Simulation summary

formula & space group & case & theory & remark & result \\
\hline
GeZrO4 & Cmmm & +2% uniaxial strain along [010] & WC & - & strain energy 6.038 meV per atom; uniaxial stress (tension positive) 8.460 GPa \\
wurtzite InN & - & -2.25% equibiaxial strain in (11-20), other strain components zero & GFN1-xTB (tight binding) & - & strain energy 10.26 meV per atom; mean biaxial stress (tension positive) -4.415 GPa \\
orthorhombic Si5C3Ge2 & Imm2 & (001) biaxial strain, ε = +3% & r²SCAN & doubtful & strain energy 16.48 meV per atom \\
wurtzite-derived Zn3WN4 & - & (100) biaxial strain, ε = -3.6% & PET-OMat-S (machine-learned potential) & - & strain energy 23.52 meV per atom; mean biaxial stress (tension positive) -8.085 GPa \\
cubic MnFe3 & Pm-3m & (001) biaxial strain, ε = +0.5% & MACE-MPA-0 (machine-learned potential) & - & strain energy 0.325 meV per atom; mean biaxial stress (tension positive) 0.936 GPa \\
trigonal Cd2SSe & P3m1 & uniaxial strain ∥ [0001]: +1% & PBE+D3(BJ) & - & strain energy 0.491 meV per atom; uniaxial stress (tension positive) 0.613 GPa \\
rhombohedral Ti8C5 & R-3m & under uniaxial strain of +1.5% in the [0001] direction, other dimensions fixed & GFN1-xTB (tight binding) & - & strain energy 3.071 meV per atom; uniaxial stress (tension positive) 5.061 GPa \\
CuPt-ordered Ga2PAs & R3m & -0.75% biaxial strain in the (11-20) plane & PET-OMat-S (machine-learned potential) & - & strain energy 1.095 meV per atom; mean biaxial stress (tension positive) -1.079 GPa \\